Calculated properties

Q: What does HISS give for the H(i) defect in α-quartz silicon dioxide (spin magnetic moments of 0 and 1 μB in charge states +1 and 0, respectively) (remark: one charge is never the lowest (negative U); one vibration describes it poorly; such values missed their lab check)?
A: The S (q = +1, from the q = 0 geometry) is 66, the ħΩ (charge +1, +1/0 configuration coordinate) is 86 meV and the ħΩ (charge 0, +1/0 configuration coordinate) is 34 meV.

Task: estimate the DFT-r2SCAN result for Ga on In's site near the interface of amorphous Al2O3 on bixbyite In2O3(001) (3.7 Å into the bixbyite In2O3 from interface 1) (remark: one site in one model; shallow levels aren't counted).
Answer: stable charge state across the band gap of bixbyite In2O3 0.00 e

Task: estimate the r2SCAN+rVV10 result for the ligand transfer F* + SiCl4 → Cl* + SiFCl3, which hands Cl to a top Al atom (originally bonded to 6 F; already with 1 Cl in place of as many F) on alpha-AlF3 (01-12), 6-fold coordinated site (1.92 nm^2 surface supercell).
Answer: ZPE(TS) − ZPE(adsorbed state) -0.01 eV, ΔZPE‡ (separated reactants → TS) 0.01 eV and ZPE correction to the adsorption energy before reaction 0.02 eV

Q: What does transition-state theory on CCSD(T)//PBE0-D3(BJ) give for the gas-phase reaction InMe2(OiPr) + H2O → InMe(OH)(OiPr) + CH4 (remark: not checked against measurements; the barrier from the reactants' complex may be much higher)?
A: The log10 of the pseudo-first-order rate constant in s⁻¹ at 100 Pa of co-reactant and 200 °C is -5.2, the log10 of the pseudo-first-order rate constant in s⁻¹ at 100 Pa of co-reactant and 300 °C is -3.9 and the log10 of the pseudo-first-order rate constant in s⁻¹ at 100 Pa of co-reactant and 400 °C is -3.0.

Q: What does LAK on r2SCAN geometries give for an O atom (neighbours Zn at 1.93 Å (which has 3 O), Zn at 1.94 Å (4 O), Zn at 2.01 Å (4 O), In at 2.26 Å (6 O); 3.41 Å from the defect) at an O vacancy holding one H (charge -1; as H on metal; the missing O was bonded to 2 Ga and 1 Zn; nearest metals Ga at 1.8 Å, Ga at 1.9 Å, Zn at 2.4 Å, Zn at 3.1 Å and Zn at 3.3 Å) in low-density non-crystalline InGaZnO4 (mass density 5.24 g/cm³) (remark: such values missed their lab check; a learned potential made the glass; metals trap two of the electrons, and in HSE06 such forms are almost never as stable as charge +1)?
A: The oxygen-17 quadrupolar coupling C_Q is 1.64 MHz and the η (EFG) is 0.54.

Task: estimate the RPBE//r2SCAN+rVV10 result for the reaction C2H2(g) → C2H2* (addition to dangling bonds; one C atom bonds to each site) at the two atoms of the upper terrace's last dimer (bare Si and bare Si) on clean 2×1-reconstructed Si(001) surface containing rebonded SB steps (periodic surface cell, 4.73 nm²) (remark: not checked against measurements; the steps were kept buckled, though a level form with spins is lower in some methods).
Answer: energy change on going from the separated reactants to the product -2.38 eV

Task: estimate the r2SCAN+rVV10 on rescaled rev-vdW-DF2 geometries result for substitutional Ni at a top-layer Al site of the Al-terminated Al3Ti(110) surface (remark: the same calculation in rev-vdW-DF2 missed its lab check on pure metals).
Answer: E_sub (Ni replacing Al, vs. solid Al and FM solid Ni) 0.76 eV and segregation energy E_seg with respect to the same type of site at a depth of 5.4 Å (negative if this site is favoured) 0.15 eV

Task: estimate the harmonic transition-state theory on optB88-vdW//rev-vdW-DF2 result for the reaction NH2* → NH* + H* on Si-terminated ZrSi2(021) (axes c < a < b) (remark: the same calculation in rev-vdW-DF2 missed its lab check on barriers).
Answer: log10(k_f/s⁻¹) at 200 °C 1.0, log10(k_f/s⁻¹) at 300 °C 3.1, log10(k_f/s⁻¹) at 400 °C 4.5 and log₁₀(k_−1/s⁻¹), reverse step, per site with θ = 1 for each reacting adsorbate, T = 300 °C 0.9

Task: estimate the B2GP-PLYP-D3(BJ)//ωB97X-D3(BJ) result for the gas-phase ion-pair formation e⁻ + Ti(NMe2)(OH) → Ti(OH)⁺ + NMe2⁻ + e⁻ (remark: not checked against measurements).
Answer: thermodynamic threshold (T = 0 K) 9.66 eV

Q: What does DFT-r2SCAN give for polar orthorhombic (Pca21) ZrO2 with Gd on 6.25% of the cation sites and compensating vacancies on 1.56% of the O sites ((111) film at -2% biaxial strain, one quasi-random Zr30Gd2O63 cell) (remark: not checked against measurements; the polar phase is strongly distorted)?
A: The mean static dielectric constant at fixed strain is 30.4, the out-of-plane static dielectric constant at fixed strain is 30.6, the mean optical dielectric constant is 4.97, the static dielectric tensor component ε_11 at fixed strain, with 1 along the long axis a is 22.0, the κ along b (static, fixed strain) is 30.4 and the static dielectric constant along the polar c axis at fixed strain is 38.8.

Q: What does r2SCAN ΔSCF give for interstitial O next to interstitial O in beta-Si3N4 (P63/m) (charge -2, on the N site with 3 Si at 1.73 to 1.74 Å, atom: O with 3 Si at 1.67 to 2.00 Å, part of the defect) (remark: such values missed their lab check)?
A: The O 1s BE shift referenced to the oxygen-on-nitrogen defect with charge +1 is -4.47 eV, the initial-state contribution to the O 1s core-level shift relative to substitutional O on the N site in charge state +1 is -4.65 eV and the final-state contribution to the O 1s core-level shift relative to O on the N site in charge state +1 is 0.18 eV.

Task: estimate the DFT-r2SCAN result for an O atom (bonded to 1 Ga and 3 Zn; 2.00 Å from the defect) at interstitial H (charge -1; as a hydroxyl; nearest metals Zn at 2.3 Å, Zn at 2.4 Å, Ga at 2.4 Å, Zn at 2.7 Å and Zn at 2.9 Å) in amorphous In-Ga-Zn oxide (In:Ga:Zn = 1:3:6) (remark: such values missed their lab check; a learned potential made the glass; metals trap two of the electrons, and in HSE06 such forms are almost never as stable as charge +1).
Answer: oxygen-17 quadrupolar coupling C_Q 2.30 MHz and η (EFG) 0.51

Task: estimate the vdW-DF2 result for TiF4 on an otherwise clean Mo(110) surface (0.89 intact molecules per nm²).
Answer: shortest bond length between an Ti atom of the adsorbate and an Mo atom of the surface 2.73 angstrom

Q: What does DFT-r2SCAN give for an O atom (of a hydroxyl; neighbours Zn at 2.04 Å (which has 5 O), In at 2.23 Å (6 O), In at 2.38 Å (7 O); H at 0.970 Å; 0.97 Å from the defect) at interstitial H (charge +1; as a hydroxyl; nearest metals In at 2.5 Å, In at 2.7 Å, In at 2.7 Å, In at 2.7 Å and Zn at 2.7 Å) in amorphous mixed oxide of indium, gallium and zinc in the atomic proportions 2:2:1 (remark: such values missed their lab check; a learned potential made the glass; includes a lasting rearrangement of the glass)?
A: The oxygen-17 quadrupolar coupling C_Q is -6.86 MHz and the η (EFG) is 0.25.

Q: What does r2SCAN + spin-orbit coupling + Boltzmann transport with a constant mean free path give for In4Sr (No. 139) (r2SCAN-relaxed structure) (remark: not checked against measurements)?
A: The three-axis average of the transverse orbital MR at a field-mean free path product of 100 T nm is 5.6 %, the three-axis average of the transverse orbital MR at a field-mean free path product of 1000 T nm is 93 %, the orbital Δρ_∥/ρ_0 averaged over three axes at Bℓ = 100 T·nm is 2.9 % and the orbital Δρ_∥/ρ_0 averaged over three axes at Bℓ = 1000 T·nm is 36 %.

Task: estimate the DFT-HSE06 result for H_i near the interface of nitrided SiO2 with polar-face 4H-SiC (1.2 Å into the amorphous SiO2 from interface 2, the C face, (000-1), of 4H-SiC against nitrided SiO2, bonded to 1 N at charge +1, bonded to 1 O at charge -1) (remark: one site in one model; its depth differs with its charge).
Answer: net spin magnetic moment in charge state +1 0.00 μ_B, nearest-neighbour distance of the H atom (H–N), q = +1 1.027 angstrom and Q(H) from IAO analysis, charge state +1 0.33 e

Q: What does r2SCAN on r2SCAN+rVV10 geometries give for one CH4 molecule in a-SiC:H (42 at.% H, Si40C44H60) (guest in the most stable position of one cell, its centre 2.69 Å from the nearest atom of the empty glass, nearest guest–host pair H–H at 2.19 Å) (remark: not checked against measurements; the glass is a bond-switching model)?
A: The insertion energy (from the gas phase, negative when bound) is -0.09 eV.

Task: estimate the RPBE//rev-vdW-DF2 result for AlCl2F adsorbed on Al/Ni-terminated NiAl(110) (remark: the same calculation in rev-vdW-DF2 missed its lab check on binding energies).
Answer: harmonic Gibbs free energy of adsorption at 10 Pa and 200 °C 0.36 eV, harmonic Gibbs free energy of adsorption at 10 Pa and 300 °C 0.62 eV and harmonic Gibbs free energy of adsorption at 10 Pa and 400 °C 0.87 eV

Task: estimate the DFT-r2SCAN result for the Sn(Ga)-F(i) associate in wurtzite gallium(III) nitride (No. 186) (charge state 0).
Answer: Bader effective charge of an individual Ga atom at a distance of 3.5 Å from the defect center 1.62 e, Bader effective charge of an individual N atom at a distance of 3.7 Å from the defect center -1.62 e, average Bader charge of 3 Ga atoms 4.1 Å from the defect center 1.61 e and average Bader charge of 2 Ga atoms 4.8 Å from the defect center 1.61 e

Q: What does RPBE//rev-vdW-DF2 give for the H-transfer step from adsorbed CH3OH to the Ir(211) surface, CH3OH* → CH2OH* + H*?
A: The E_a from the adsorbed reactant is 0.56 eV and the transition-state energy relative to the gas-phase reactant is 0.29 eV.

Q: What does PBE0-D3(BJ)/SMD//B3LYP-D4 give for B–O bond cleavage in the borosilicate glass cluster model [B(OH)3-OSiH3]⁻ by OH⁻ in aqueous solution (3 extra explicit H2O, [etchant] = 1 M, dissociative mechanism) (remark: this method missed its lab check; the change with temperature is unreliable; continuum solvation is poor at so high a charge)?
A: The log10 of the pseudo-first-order Eyring rate constant per bond in s⁻¹ at 80 °C and 1 mol/L etchant is 3.1.

Q: What does DFT-PBEsol give for a chlorine dopant on an aluminum site in Al$_{5}$Mo (R$\bar{3}$c, rhombohedral) (12c sublattice of Al) (remark: not checked against measurements)?
A: The formation energy above that of the most favorable Cl site, at the Al-rich extreme where the formation energy of a native defect falls to zero is 1.18 eV, the formation energy above that of the most favorable Cl site, at the Mo-rich extreme where the formation energy of a native defect falls to zero is 0.18 eV and the ΔE_f relative to the most stable Cl site (midpoint chemical potentials) is 0.18 eV.

Q: What does DFT-r2SCAN give for the Y(C) defect in zinc-blende carborundum?
A: The nearest-neighbour Y–Si distance, charge state +4 is 2.50 angstrom, the off-centre displacement of the Y atom at charge +4 is 0.97 angstrom, the nearest-neighbour Y–Si distance, charge state +3 is 2.47 angstrom, the off-centre displacement of the Y atom at charge +3 is 0.99 angstrom, the nearest-neighbour Y–Si distance, charge state +2 is 2.47 angstrom and the off-centre displacement of the Y atom at charge +2 is 0.95 angstrom.

Q: What does ωB97X-D3(BJ) give for gaseous MnH(CO)⁻ (quartet, anion of: carbonylhydridomanganese)?
A: The distance between Mn and H is 1.688 angstrom, the distance between Mn and C is 1.938 angstrom and the C–Mn–H valence angle is 180 deg.

Task: estimate the HISS + transition-state theory with a kT/h prefactor result for an ordinary bond between two Si atoms close to where nitrided SiO2 meets the (001) face of silicon (1.2 Å into the Si from interface 1, total charge 0, reaction: Si-Si + HCl → Si-Cl + H-Si) (remark: one path at one site in one model; a route with other bond changes is lower; more than one step, with one saddle converged; not checked against measurements).
Answer: common logarithm of the forward rate coefficient in s⁻¹, with zero-point correction, at 125 °C -11.0, common logarithm of the forward rate coefficient in s⁻¹, with zero-point correction, at 400 °C -1.0, log10 k_−1 (k_−1 in s⁻¹, reverse step, ZPE-corrected) at 125 °C -11.4 and log10 k_−1 (k_−1 in s⁻¹, reverse step, ZPE-corrected) at 400 °C -1.3

Task: estimate the DFT-r2SCAN result for an O atom (neighbours Ga at 1.90 Å (which has 6 O), Zn at 1.96 Å (5 O), In at 2.02 Å (5 O); 3.18 Å from the defect) at an O vacancy (charge +2; the missing O was bonded to 3 In and 1 Zn; nearest metals In at 2.4 Å, In at 2.6 Å, Zn at 2.6 Å, In at 2.7 Å and In at 3.3 Å) in amorphous mixed oxide of indium, gallium and zinc in the atomic proportions 4:1:1 (remark: such values missed their lab check; a learned potential made the glass).
Answer: oxygen-17 quadrupolar coupling C_Q -4.99 MHz and η (EFG) 0.80

Q: What does r2SCAN+rVV10 give for the ligand transfer O* + SF4 → O-SF3* + F*, which hands F to a top Zn atom (originally bonded to 3 O) on bare wurtzite ZnO(10-10) (1.34 nm² cell)?
A: The d(F–Zn) of the new bond in the product is 2.13 angstrom and the d(S–O) of the new bond in the product is 1.72 angstrom.

Q: What does ωB97M-V//ωB97X-D3(BJ) give for the reactant complex (RC) of the protolysis WO2Cl2(g) + N2H4(g) → WO2(NH2NH)Cl(g) + HCl(g) (spin singlet) (remark: not checked against measurements)?
A: The enthalpy at 298 K with respect to the infinitely separated reactants is -97.0 kJ mol⁻¹.

Task: estimate the DFT-HSE06 result for fluorine incorporated in place of oxygen in an amorphous In-Ga-O network (In-to-Ga ratio of 1 to 5) (Ga–O bond distances of 1.80, 1.85 and 1.95 Å at this oxygen site before the defect is introduced) (remark: a learned potential made the glass; not checked against measurements; one site in one model).
Answer: E_CBM - E(-/+) -0.09 eV

Task: estimate the one-shot HSE06 on r2SCAN+rVV10 orbitals and geometries result for a free-standing (111) slab of monoclinic (P21/c) HfO2 with 2 cation layers (bare slab, in-plane cell relaxed, areas from the unrelaxed cell) (remark: not checked against measurements; the film left that phase as it relaxed, and what it became depends on the search; the k-mesh can miss a band edge).
Answer: E_vac − E_VBM averaged over both surfaces 8.56 eV, electron affinity averaged over both surfaces 2.09 eV and theoretical band gap E_g (counting any surface states) 6.47 eV

Task: estimate the rev-vdW-DF2 result for an antiparallel bilayer of GaSe in AbbA CbbC stacking (stacking sequence read from the bottom up, capital letters denote anions) (remark: not checked against measurements; sensitive to the choice of valence shells).
Answer: energy relative to AbbA BaaB stacking -3.07 meV per unit cell and vertical separation between the closest atomic planes of neighboring layers 3.183 angstrom

Q: What does HSE06 (relaxed in HSE06) give for chlorine incorporated in place of oxygen in an amorphous In-Ga-O network (In-to-Ga ratio of 3 to 1) (mean over sites, E_F = E_CBM, vs. ½Cl2 and ½O2) (remark: a learned potential made the glass; not checked against measurements; the sites that gave a value needn't be typical; some sites trap no further electrons; some of its traps are shallow in r2SCAN, and may ionise in a larger cell)?
A: The formation energy of the defect in the -1 charge state is 3.73 eV.